Calculations on an asymmetric Σ3 (33-2)/(-1 -1 14) grain boundary with a [1-10] tilt axis in bcc W with LAK + Landauer transport (remark: the same calculation in r2SCAN missed its lab check) yield a specific resistance of 1.75 fΩ m², an average electron reflection coefficient, incident from the (33-2) grain of 55.6 %, an average electron reflection coefficient, incident from the (-1 -1 14) grain of 58.2 % and a Landauer conductance per unit cross-sectional area of 0.3254 ×10¹⁵ S/m².
With PBEsol ΔSCF on HSE06 geometries, we obtain for a Si atom (bonded to 3 Si at 2.38 to 2.40 Å; 3.7 Å from the defect's centre; 3.2 Å into the Si from the interface) at a Si vacancy (charge -2; 0.6 Å into the Si from the interface) in a stack of Si(001) with an overlayer of Si4O5N2 (remark: atoms' shifts narrowly missed their lab check; one small model of the interface; atoms move off their sites; the frozen core made Si's shifts 12% too large in test molecules; not converged with the cell's size) an EB(Si 2p, with defect) − EB(Si 2p, same atom without defect) of -1.10 eV and an initial-state Si 2p binding energy shift relative to the same atom in the defect-free structure of -0.96 eV.
With r2SCAN with semicore states, we obtain for an O atom (bonded to 1 In and 3 Zn at 1.96 to 2.12 Å) in amorphous ternary oxide containing indium and zinc in a mole ratio of 1 to 1 (defect-free, quenched sample 3) (remark: such values missed their lab check; a learned potential made the glass; the sign means little, as η is near 1) a ¹⁷O quadrupolar coupling constant C_Q of -2.01 MHz.
Calculations on rock salt GaN with Zn on 12.5% of the cation sites and Zr on 12.5% of the cation sites (stress-free, one quasi-random Ga36Zn6Zr6N48 cell) with HSE06 on r2SCAN+rVV10 geometries (remark: not checked against measurements) yield a VBM position with the wurtzite VBM as zero, anion-aligned of 0.02 eV and a conduction band edge position relative to the wurtzite conduction band edge, aligned at the anions of -0.22 eV.
Calculations on MoOF4 adsorbed on a full inhibitor layer of acetylacetone (enol) (bound by Hacac + OH* → C5H7O2* + H2O; 3.6 per nm²), less one molecule per cell, on amorphous Al2O3 surface with an OH density of 7.2 nm⁻² (1.11 nm² cell) with HSE06-D3(BJ)//r2SCAN+rVV10 (remark: not checked against measurements; one patch of a glass that a learned potential made; the slab has a lower form) yield a molecular adsorption energy, E(surface + molecule) − E(surface) − E(molecule) of -1.16 eV.
Calculations on missing O atom near the interface of amorphous HfO2 with amorphous InGa3Zn2O8 (1.4 Å into the amorphous InGa3Zn2O8 from interface 1, total charge +1, reaction: H in the O vacancy → the vacancy + H on a nearby anion) with HISS (remark: one path at one site in one model; not checked against measurements) yield a forward energy barrier of 1.01 eV, a reverse activation energy of 1.47 eV and a reaction energy, ΔE of -0.46 eV.
Calculations on the reaction O-Si(nPr)(OMe)2* + H → O-Si(OMe)2* + C3H8 (ligand's removal by a hydrogen atom; following O-H* + Si(nPr)(OMe)3 → O-Si(nPr)(OMe)2* + MeOH; the grafted Si is bonded to one O of the surface) on hydroxylated (101) surface of α-cristobalite SiO2, 4.9 OH nm⁻², all single silanols (1.63 nm² cell) with r2SCAN+rVV10 yield a ZPE correction to the activation barrier, relative to the adsorbed state of 0.07 eV, a zero-point energy correction to the transition-state energy relative to the separated reactants of 0.08 eV, a zero-point energy correction to the adsorption energy before reaction of 0.01 eV and a ΔZPE of reaction (separated reactants → separated products) of 0.22 eV.
With optB88-vdW//rev-vdW-DF2, we obtain for the reaction PF* → F* + P* on Ni-terminated δ-Ni2Si(100) (axes b < a < c) (remark: the same calculation in rev-vdW-DF2 missed its lab check) an activation energy from the adsorbed reactant of 0.62 eV.
With PBEsol on r2SCAN+rVV10 geometries, we obtain for an unsupported 2-cation-layer Hf0.5Zr0.5O2 (111) slab cleaved from the centrosymmetric orthorhombic Pbcn phase (indexed on a 4.9 × 5.7 × 5.2 Å cell, Hf and Zr in alternate planes, bare) (remark: not checked against measurements) a bulk energy of the parent phase with respect to monoclinic P21/c bulk of 146.2 meV per cation.
With TASK on r2SCAN geometries, we obtain for Sn-doped GaAs (F-43m, 8.1×10²⁰ cm⁻³, 3.7% of Ga sites substituted) (periodic array of neutral dopants, at the undoped r2SCAN lattice, no spin-orbit coupling) (remark: the same calculation in HSE06 missed its lab check; the sampled k-points may miss some valleys) an optical band gap widening (undoped host, same electron concentration, jellium background) of 0.741 eV, an optical effective mass of the undoped host with the same number of electrons added in a jellium background of 0.213 m_e and an unscreened free-carrier plasma energy of the undoped crystal with as many electrons and a uniform neutralising background of 2.29 eV.
Calculations on an In atom (with a share of the trapped electrons; neighbours O at 2.19, 2.24, 2.27, 2.29 and 2.40 Å; nearest metal In at 2.99 Å; 2.01 Å from the defect) at an O vacancy (charge 0; the missing O was bonded to 4 In; nearest metals In at 1.8 Å, In at 2.0 Å, In at 2.8 Å, In at 2.8 Å and In at 3.7 Å) in amorphous In-Zn oxide (In:Zn = 5:1) with LAK on r2SCAN geometries (remark: such values missed their lab check, which had only other elements; a learned potential made the glass; the structure isn't a minimum in HSE06; it may ionize in a larger cell; includes a lasting rearrangement of the glass) yield a ¹¹⁵In NMR quadrupolar coupling parameter C_Q of -213 MHz and an EFG asymmetry parameter η of 0.40.
Calculations on w-Al0.75Sc0.25N:B with B at 8.33% of cation sites (stress-free, one quasi-random Al32Sc12B4N48 cell, uniform polarization reversal through the layered hexagonal structure) with PBEsol yield a c-axis spontaneous polarization, half the polarization change on switching of 121.2 μC/cm².
With r2SCAN with HSE06 band edges, we obtain for a Pd_C center in 4H-SiC (on the 2b site with 4 Si neighbours at a mean 1.88 Å, with the pure elements as reservoirs) (remark: not converged with the cell's size; not checked against measurements) a defect formation energy at mid-gap of 4.73 eV and an equilibrium charge state for a mid-gap Fermi level of 2 e.
Calculations on an O atom (bonded to 1 Ga and 3 Zn; 2.58 Å from the defect) at an O vacancy holding two H (charge 0; as two H on metals; the missing O was bonded to 1 Ga and 3 Zn; nearest metals Zn at 1.6 Å, Ga at 1.9 Å, Zn at 1.9 Å, Zn at 3.0 Å and Zn at 3.2 Å) in amorphous Ga-Zn oxide (Ga:Zn = 1:2) with LAK on r2SCAN geometries (remark: such values missed their lab check; a learned potential made the glass) yield a ¹⁷O quadrupolar coupling constant C_Q of -2.18 MHz.
Calculations on a coherent epitaxial Ru film on Rh(111) with r2SCAN+rVV10 (remark: this method missed its lab check on wetting; the slab's magnetism may be an artefact) yield a formation energy per atom of monolayer 1 relative to the unstrained bulk metal (negative = wetting) of 0.33 eV, a ΔE per atom for adding monolayer 2 from unstrained bulk metal of -0.10 eV, a ΔE per atom for adding monolayer 3 from unstrained bulk metal of -0.04 eV, a change in surface energy on adding the first monolayer, relative to the bulk metal of 0.85 J/m2, an Eb per atom at 1 ML vs. free atoms (positive = bound) of 6.34 eV and a ΔE_bury per atom (first ML beneath one substrate layer) of -0.34 eV.
With RPBE on rescaled PBEsol geometries, we obtain for a free-standing 1.2 nm thick (110) film of CoAl (Pm-3m) (6 atomic layers, 300 K, current along [001]) (remark: not checked against measurements) a Sharvin conductance per unit width of 10.2 G₀/nm, a G_ballistic/A of 0.649 ×10¹⁵ S/m², a (G_bal/A)/(G_bal/A)_bulk of 1.39 and a bulk-normalized conductivity (CRTA, same τ as bulk) of 1.06.
With LAK on r2SCAN geometries, we obtain for a Ga atom (neighbours O at 1.84, 1.86, 1.87 and 1.89 Å; nearest metal Ga at 3.07 Å; 6.39 Å from the defect) at an O vacancy holding one H (charge 0; as H on metal; the missing O was bonded to 1 In and 2 Zn; nearest metals Zn at 1.9 Å, In at 2.4 Å, Zn at 2.9 Å, Ga at 3.1 Å and Ga at 3.4 Å) in InGaZnO4 in a low-density amorphous state at 5.24 g/cm³ (remark: a learned potential made the glass; the structure isn't a minimum in HSE06; this form is never the stable one in HSE06) a s-like net spin within the atom's PAW radius of 0.002 electrons, a l = 1 projected spin population in the atom's PAW augmentation sphere of 0.002 electrons and a d spin density integrated over the atom's PAW sphere of 0.001 electrons.
Calculations on gaseous RuH2(C6H6) with ωB97X-D3(BJ) yield a molecular dipole moment of 3.16 D.
Calculations on Mg/Zr co-substituted wurtzite GaN with cation-site fractions of 8.33% Mg and 8.33% Zr (stress-free, one quasi-random Ga40Mg4Zr4N48 cell) with r2SCAN+rVV10 yield an effective coordination number of Ga of 4.0, an average length of bonds to Ga of 1.950 Å, an effective coordination number of Mg of 4.0, an average length of bonds to Mg of 2.059 Å, an effective coordination number of Zr of 4.0 and an average length of bonds to Zr of 2.060 Å.
With r2SCAN+rVV10, we obtain for the reaction O-H* + Hf(NMe2)4 → O-Hf(NMe2)3* + HNMe2 (Hf(NMe2)4 = tetrakis(dimethylamido)hafnium) at a full inhibitor layer of (dimethylamino)trimethylsilane (bound by SiMe3(NMe2) + H* → SiC3H9* + C2H7N; 2.7 per nm²), less one molecule per cell, on amorphous WO3 with 4.1 OH/nm² (model of the native oxide on W) (1.46 nm² cell) (remark: not checked against measurements; may be too low, as electrons probably enter the slab's coarsely sampled conduction band; one patch of a glass that a learned potential made) a reaction energy before product desorption, relative to the separated reactants of -0.46 eV and a reaction energy between isolated reactants and isolated products of -0.36 eV.
Calculations on chemical (antisite) disorder in orthorhombic IrSi (Pnma, No. 62) (long-range order parameter 0.76, where 1 is ordered and 0 random) with PBEsol (remark: the lattice partly rebuilt itself on relaxing; a cell changed shape, which a film might not allow) yield a density of 12.6 g cm⁻³ and a (V − V_perfect)/V_perfect at equal number of lattice sites (uncertainty ≥ 0.5 pp) of 3.1 %.
With r2SCAN, we obtain for a Ga atom (neighbours O at 1.90, 1.94, 1.95, 1.97, 1.99 and 2.21 Å; nearest metal Ga at 2.94 Å; 4.88 Å from the defect) at an O vacancy (charge +1; the missing O was bonded to 3 Ga; nearest metals Ga at 1.9 Å, Ga at 2.0 Å, Ga at 2.2 Å, Ga at 3.1 Å and Ga at 3.3 Å) in Ga2O3 (amorphous) (remark: a learned potential made the glass; this form is never the stable one in HSE06) a s-like net spin within the atom's PAW radius of 0.003 electrons, a l = 1 projected spin population in the atom's PAW augmentation sphere of 0.002 electrons and a d spin density integrated over the atom's PAW sphere of 0.001 electrons.
Calculations on the reaction [C2H6N]* + Ru(chd)(CO)3 → [C2H6N]Ru(chd)(CO)2* + CO (Ru(chd)(CO)3 = tricarbonyl(1,3-cyclohexadiene)ruthenium) at a full inhibitor layer of bis(dimethylamino)dimethylsilane (bound by SiMe2(NMe2)2 → SiC4H12N* + C2H6N*; 1.1 per nm²), less one molecule per cell, on pristine (100) surface of TiN (1.78 nm² cell) with r2SCAN+rVV10 (remark: not checked against measurements; from a constrained structure, not a true saddle) yield a TS energy relative to separated reactants of 1.00 eV and an energy barrier with respect to the adsorbed state of 2.12 eV.
With HSE06, we obtain for the F_i-H_i associate in monoclinic ZrO2 (P21/c, No. 14) (charge +1, spin 1/2, about C1 symmetry, nucleus: Zr with 7 O at 2.06 to 2.27 Å, 3.06 Å from the atom with the most spin) a quadrupole interaction constant eQV_zz/h for zirconium-91 of -23.5 MHz, an EFG asymmetry parameter η of 0.09, a spin-up minus spin-down electron count in the atom's Voronoi cell of -0.006 electrons, a spin-up minus spin-down s occupation in the atom's PAW sphere of -0.001 electrons and a d-projected spin magnetization within the atom's PAW sphere of -0.004 electrons.